Calculated properties

Q: What does r²SCAN+rVV10 give for Fd-3m C(110) on C2/c SnNb2O6(100)?
A: The shortest nearest-neighbour distance across the interface is 2.26 Å.